| Formula | Space group | Case | Functional | Remark | Result |
|---|---|---|---|---|---|
| gas-phase dissociative electron attachment e⁻ + ZnCpMe → ZnMe⁻ + Cp | - | - | CCSD(T)//ωB97X-D3(BJ) | not checked against measurements | minimum energy thermochemically required for the reaction at 0 K 2.54 eV |
| gas-phase reaction MoF5I + HI → MoF4I2 + HF | - | - | r²SCAN-D4//ωB97X-D3(BJ) | the same calculation in ωB97M-V missed its lab check on transition metals' reaction enthalpies | reaction enthalpy ΔHr (298 K) 18.7 kJ mol⁻¹ |
| zinc-blende gallium monoarsenide | - | (V_{Ga}–Sn_{Ga}) defect complex, charge 0, spin 1, about Cs symmetry | HSE06 | probably depends on the cell's size | combined contribution of all arsenic atoms to the net spin magnetisation 1.74 electrons; combined contribution of all gallium atoms to the net spin magnetisation 0.26 electrons; combined contribution of all tin atoms to the net spin magnetisation 0.01 electrons |
| a 6-atom Nb cluster on Ta(110) | - | unreacted with the surface | RPBE | the same calculation in r2SCAN+rVV10 missed its lab check | energy difference between heaped or upright and flat-lying structures (former minus latter) 0.56 eV |
| cristobalite-like germanium(IV) selenide | I-42d | Ti_{i} defect | r²SCAN+rVV10 with HSE06 band edges | a lower state may be missing; less sure for a partly filled d or f shell; a charge may not be stable | trap level Et − Ev (2+/+) 1.16 eV; trap depth Ec − Et (2+/+) 1.21 eV; trap level Et − Ev (+/0) 1.25 eV; trap depth Ec − Et (+/0) 1.12 eV; trap level Et − Ev (2-/3-) 2.15 eV; trap depth Ec − Et (2-/3-) 0.23 eV |
| rhodium monosilicide (RhSi) | P213 | B20 structure, in tension along [110], other stresses relaxed | PBEsol | - | true tensile stress at 12.5% strain 17.5 GPa; true tensile stress at 12.8% strain 17.0 GPa; true tensile stress at 13.1% strain 16.3 GPa; true tensile stress at 13.8% strain 13.8 GPa |
| a-HfO2/a-Al2O3 interface with a nearby oxygen vacancy | - | 5.0 Å into the amorphous Al2O3 from interface 1, at a site bonded to 3 Al | HSE06 | one site in one model | net spin moment of the cell at charge +1 1 μB; d_min(Al–Al) across the vacancy, q = +1 2.97 Å; maximum Hirshfeld spin moment on a single atom (Al), charge state +1 0.27 μB |
| diamond(111), with one H on each top C atom, after adsorbing 18.3 O per nm² | - | reaction O(g) → O(surface), 0.88 nm² cell | r²SCAN+rVV10 | this method missed its lab check on metals | cumulative average reaction energy up to this coverage, starting from zero -4.34 eV |
| In-Ga-O in the amorphous phase (In:Ga at. ratio 1:2) | - | O atom (bonded to 2 In and 1 Ga at 1.82 to 2.20 Å), defect-free, quenched sample 7 | HSE06 on r²SCAN geometries | such values missed their lab check; a learned potential made the glass | C_Q (e²qQ/h) of ¹⁷O 5.82 MHz |
| indium gallium zinc oxide (InGaZnO4) | P2/m | W_{Ga} defect, Ga and Zn ordered in rows, charge +1, spin 1, about Cs symmetry, nucleus: Ga with 4 O at 1.88 to 1.90 Å, 3.19 Å from the atom with the most spin | HSE06 | - | nuclear quadrupole coupling constant (NQCC) of gallium-69 -9.05 MHz; ηQ 0.63; integrated spin magnetization in the atom's Voronoi volume 0.017 electrons; spin-up minus spin-down s occupation in the atom's PAW sphere 0.012 electrons; p-projected spin magnetization within the atom's PAW sphere 0.005 electrons; d-orbital spin population in the atom's PAW sphere 0.001 electrons |
| dissociation of adsorbed SiH3N(CH3)2 into adsorbed SiH2N(CH3)2 and H on Br-covered, Si-terminated tetragonal MoSi2(112) (6.5 Br nm⁻²) | - | 1.24 nm² cell | rev-vdW-DF2 | this method missed its lab check on clean surfaces' barriers; the surface itself rearranges; the layer rearranges into a higher form than its reference, and a lower one may exist; the layer has a lower arrangement that the search missed | ETS − EIS, with the adsorbed reactant as initial state 1.04 eV |
| Ta5N6 | P63/mcm | Ge_{i} defect | RPBE on r²SCAN geometries | not checked against measurements | solution energy of Ge relative to bulk Ge 4.77 eV |
| monoclinic zirconium(IV) oxide | - | (V_{O}–La_{Zr}) defect complex, charge +2, spin 1/2, on the O site with 3 Zr at a mean 2.09 Å, about C1 symmetry, nucleus: Zr with 7 O at 2.04 to 2.25 Å, 2.21 Å from the atom with the most spin | r²SCAN on HSE06 geometries | the isotropic part lacks core polarization; in a test radical the isotropic part was over 25% off the all-electron value | ⁹¹Zr dipolar hyperfine term T (A∥ = a_iso + 2T) 0.55 MHz |
| Ga-Zn-O in the amorphous phase (Ga:Zn at. ratio 2:1) | - | Ga atom (neighbours O at 1.77, 1.80 and 1.83 Å; nearest metal Ga at 3.09 Å; 1.73 Å from the defect) at an O vacancy (charge +1; the missing O was bonded to 2 Ga and 1 Zn; nearest metals Ga at 1.7 Å, Ga at 1.7 Å, Zn at 2.1 Å, Zn at 3.6 Å and Zn at 3.8 Å) | HSE06 on r²SCAN geometries | not checked against measurements; a learned potential made the glass; this method's Ga and In couplings were 30 to 70% too small in two measured radicals; the isotropic part lacks core polarization; this form is never the stable one in HSE06 | Fermi contact term of the ⁶⁹Ga nucleus 334 MHz; ⁶⁹Ga principal hyperfine coupling (smallest in magnitude) 296 MHz; principal value of A(⁶⁹Ga) with the second-largest magnitude 300 MHz; ⁶⁹Ga HFC tensor principal value of greatest magnitude 406 MHz |
| AlN(0001), with three F for every four top Al atoms | - | surface Al atom (bonded to 3 N, and to C of the adsorbate; 1.6 Å below the adsorbate-free surface's top heavy atom) beside reacted GaMe3 (split into C2H6Ga (on Al and F) and CH3 (on Al)), coverage 1.00 per nm² | HSE06 ΔSCF on r²SCAN+rVV10 geometries | its lab check passed, but had no case like this; the slab has an unscreened polarization field; the slab's own field lowers the top's lines by roughly 0.55 eV against the substrate's; its calibration, in a metal, may not carry over; other products may be lower | binding energy Eb of the aluminum 2p3/2 level with respect to the vacuum level of the surface without adsorbates (calibrated to one measured line) 79.12 eV |
| Si-terminated NiSi2(111) surface with one Si atom at 4.6 Å depth replaced by Ir | - | - | BEEF-vdW on rescaled rev-vdW-DF2 geometries | the same calculation in rev-vdW-DF2 missed its lab check on pure metals | substitution energy of Ir for Si relative to bulk Ir and bulk Si -0.14 eV |
| entrance-channel complex of the gas-phase TaI5 + CH3CH2OH → Ta(CH3CH2O)I4 + HI protolysis | - | singlet | r²SCAN-D4//ωB97X-D3(BJ) | not checked against measurements | H_rel (298 K, separated reactants as zero) -72.7 kJ mol⁻¹ |
| In-Zn-O in the amorphous phase (In:Zn at. ratio 1:1) | - | Zn atom (bonded to 4 O; 2.30 Å from the defect) at interstitial H (charge -1; as a hydroxyl; nearest metals Zn at 2.3 Å, In at 2.5 Å, Zn at 2.5 Å, Zn at 2.7 Å and In at 3.0 Å) | LAK on r²SCAN geometries | such values missed their lab check; a learned potential made the glass; it may ionize in a larger cell; metals trap two of the electrons, and in HSE06 such forms are almost never as stable as charge +1; includes a lasting rearrangement of the glass | ⁶⁷Zn quadrupole coupling constant (C_Q) -23.2 MHz |
| anatase titanium(IV) oxide | I41/amd | Mn_{Ti} defect, charge +1, spin 2, about Cs symmetry, nucleus: O with 3 Ti at 1.92 to 2.00 Å, 4.27 Å from the atom with the most spin, mean of 2 alike | HSE06 | a lower, rearranged state exists; a state with opposed spins is lower; the ground state is unsure | ¹⁷O A_iso -2.04 MHz; electron–nuclear dipolar coupling constant T for ¹⁷O (A∥ = A_iso + 2T) -1.63 MHz; ¹⁷O CQ -1.17 MHz; ηQ 0.81; integrated spin magnetization in the atom's Voronoi volume 0.034 electrons; spin-up minus spin-down s occupation in the atom's PAW sphere 0.001 electrons |
| wurtzite gallium mononitride | - | (O_{N}–Li_{Ga}) defect complex, charge +1, spin 1, about C1 symmetry, nucleus: Ga with 4 N at 1.93 to 1.95 Å, 1.95 Å from the atom with the most spin, the 3rd highest in isotropic coupling's size of 3 such | PBEsol on HSE06 geometries | - | nuclear quadrupole coupling constant (NQCC) of gallium-69 8.79 MHz; integrated spin magnetization in the atom's Voronoi volume 0.001 electrons |
| low-cristobalite SiO2(101) with 4.9 NH2 per square nanometre | - | etch step (*O)SiF3 + HF(g) + HF(g) → *OH + HF(g) + SiF4(g) (HF breaking the last Si-O back bond, with a second HF as the proton's relay; once the site has reacted with 2 HF), 1.63 nm² cell | HSE06-D3(BJ)//r²SCAN+rVV10 with a ωB97M-V cluster correction | not checked against measurements; the surface is metastable, as it has a lower form | ΣE(isolated products) − ΣE(isolated reactants) 0.17 eV; ΔE (separated reactants → adsorbed products) -0.88 eV |
| Na adatom/4H-SiC(0001):H (one H on each outermost Si) | - | - | r²SCAN+rVV10 | may depend on the cell and k-mesh | nearest-neighbor H distance at the lowest-energy site 2.32 Å; vertical adatom height in the most favourable adsorption site, referenced to the clean surface's outermost atom 1.48 Å; Bader charge at the preferred adsorption site 0.58 e; absolute Hirshfeld spin moment of the adatom at its most stable site 0.35 μB |
| In-Ga-O in the amorphous phase (In:Ga at. ratio 3:1) | - | O atom (neighbours Ga at 1.87 Å (which has 5 O), In at 2.17 Å (5 O), In at 2.21 Å (6 O), In at 2.30 Å (5 O); 2.55 Å from the defect) at an O vacancy holding two H (charge 0; as two H on metals; the missing O was bonded to 3 In and 1 Ga; nearest metals In at 2.1 Å, Ga at 2.2 Å, In at 2.3 Å, In at 2.4 Å and In at 3.3 Å) | HSE06 ΔSCF on r²SCAN geometries | not checked against measurements; a learned potential made the glass | O 1s binding energy relative to the average for oxygen in the defect-free film -0.14 eV |
| Ga-Zn-O in the amorphous phase (Ga:Zn at. ratio 5:1) | - | O atom (bonded to 3 Ga; 2.84 Å from the defect) at interstitial H (charge +1; as a hydroxyl; nearest metals Ga at 2.3 Å, Ga at 2.4 Å, Ga at 2.5 Å, Ga at 2.6 Å and Ga at 3.4 Å) | r²SCAN | not checked against measurements; a learned potential made the glass; includes a lasting rearrangement of the glass; without the cell's charged background, about 0.2 eV higher per unit of positive charge; with the core hole its sign may differ | initial-state contribution to the O 1s binding energy shift from the average over O atoms in the defect-free film 0.64 eV; initial-state contribution to the O 1s binding energy shift, referenced to the same atom with no defect present 0.16 eV |
| Mn on a grain-boundary Sc site in L12 Al3Sc (Σ11 symmetric tilt, plane (113), axis [1-10]) | - | substituting on the most open Sc site, one solute atom per 1.11 nm² | r²SCAN | not checked against measurements | solute segregation energy, referenced to a substitutional site in bulk Al3Sc (negative values favour segregation) 0.20 eV |
| In-Ga-O in the amorphous phase (In:Ga at. ratio 1:5) | - | Ga atom (bonded to 4 O; 3.77 Å from the defect) at an O vacancy holding one H (charge -1; as H on metal; the missing O was bonded to 3 Ga; nearest metals Ga at 1.8 Å, Ga at 1.8 Å, Ga at 2.0 Å, Ga at 3.3 Å and Ga at 3.6 Å) | r²SCAN | not checked against measurements; a learned potential made the glass; metals trap two of the electrons, and in HSE06 such forms are almost never as stable as charge +1; without the cell's charged background, about 0.2 eV higher per unit of positive charge; with the core hole its sign may differ | initial-state contribution to the Ga 1s binding energy shift from the average over Ga atoms in the defect-free film 0.30 eV; initial-state contribution to the Ga 1s binding energy shift, referenced to the same atom with no defect present -0.03 eV |
| atomic B on the Si/Ti-terminated C54-TiSi2(131) surface | - | axes a < b < c, 1.4 B atoms/nm², most stable site | r²SCAN+rVV10 on rescaled rev-vdW-DF2 geometries | the same calculation in rev-vdW-DF2 missed its lab check on pure metals | binding energy of B to the surface with respect to gaseous BH3 minus 3/2 H2 (negative when exothermic) -0.80 eV |
| amorphous In-Ga-Zn oxide (In:Ga:Zn = 2:1:2) | - | O vacancy (charge +2) | r²SCAN | not checked against measurements; a learned potential made the glass; with the core hole its sign may differ; some sites include a lasting rearrangement of the glass | spread (1σ) of the initial-state O 1s BE shift among 31 sites, each the average over O atoms within 4 Å of the defect, relative to the same atoms in the defect-free structure 0.15 eV |
| O-precovered Ru(0001) (5.0 O per nm²) with adsorbed Ru(CO)5 | - | 1.59 nm² cell | rev-vdW-DF2 | this method missed its lab check on clean surfaces; a ligand is bound by another atom than usual; an adsorbed state may be short-lived | adsorption energy (negative values indicate binding) -3.67 eV |
| aqueous reaction SiF3(N(CH3)(SiH3)) + H3PO4 → SiH3(NHCH3) + SiF3(OP(O)(OH)2) | - | undissociated molecules at 1 mol/L in pure water, no explicit solvent | ωB97M-V/C-PCM//B3LYP-D4 | checked against only a few measurements | ΔrG(25 °C) -13.0 kJ mol⁻¹ |
| Ge dangling bond (backed by two Si and one Ge) with added OH near the interface of SiO2 on relaxed Si0.5Ge0.5(001) | - | 0.9 Å into the Si0.5Ge0.5 from interface 1 | HISS | one site in one model; the site was built around H, so may be tight; a lower structure may be missing; the passivant also bonds to other atoms; its rebonding leaves an atom further out short of a bond; not checked against measurements | OH binding energy (positive = bound) vs. the free radical, charge state +1 before and after 3.88 eV |
| gaseous NMe3 | - | name: trimethylamine | G0W0@ωB97X-D3(BJ)//ωB97X-D3(BJ) | not checked against measurements | EB of occupied level 8 (numbered from the HOMO, degenerate levels grouped) 23.0 eV; EB of occupied level 9 (numbered from the HOMO, degenerate levels grouped) 28.6 eV |